DFT results

1. In3Al2As2Sb3 in No. 8, +2% isotropic strain within the (001) plane: DFT-PBEsol energy relative to the unstrained structure 6.103 meV per atom, average in-plane stress (tensile positive) 1.618 GPa
2. MnCo2Al in No. 225, +0.8% isotropic strain within the (110) plane: MACE-MPA-0 (machine-learned potential) energy relative to the unstrained structure 1.773 meV per atom, average in-plane stress (tensile positive) 2.981 GPa
3. 2H-CuCrO2, -0.75% isotropic strain within the (0001) plane: MACE-MPA-0 (machine-learned potential) energy relative to the unstrained structure 0.978 meV per atom, average in-plane stress (tensile positive) -1.845 GPa
4. V2TiZr2N5 in No. 160, +1.5% [0001] uniaxial strain: PET-OMat-S (machine-learned potential) energy relative to the unstrained structure 1.836 meV per atom, σ (uniaxial, tension positive) 3.777 GPa
5. Ti2N2S in Cmc21, +2% uniaxial strain along [001], other dimensions held: DFT-r2SCAN energy relative to the unstrained structure 2.235 meV per atom, σ (uniaxial, tension positive) 2.006 GPa
6. TiO2(B), applied [001]–[010] shear of +6.75%: DFT-r2SCAN energy relative to the unstrained structure 10.76 meV per atom, tangential stress 4.292 GPa
7. SnGe2C3Si2 in P1, +1.2% biaxial strain in the (001) plane: PET-OMat-S (machine-learned potential) energy relative to the unstrained structure 3.129 meV per atom, average in-plane stress (tensile positive) 2.787 GPa
8. Ge13SiC2 in Cm, -3% uniaxial strain along [001]: HISS energy relative to the unstrained structure 9.331 meV per atom, σ (uniaxial, tension positive) -5.317 GPa